{"compound": "ZnGeN2", "space_group": "P-6m2", "method": "PET-OMAD-S (machine-learned potential)", "G_Hill [GPa]": 61.86, "Hill Young's modulus EH [GPa]": 165.5, "elastic constant C11 [GPa]": 228.2, "elastic constant C12 [GPa]": 166.4, "elastic constant C13 [GPa]": 118.2, "elastic constant C33 [GPa]": 272.0}
{"compound": "B2AsSb", "space_group": "P-4m2", "system": "+2% isotropic strain within the (001) plane", "method": "DFT-PBE", "volume [Å3/atom]": 17}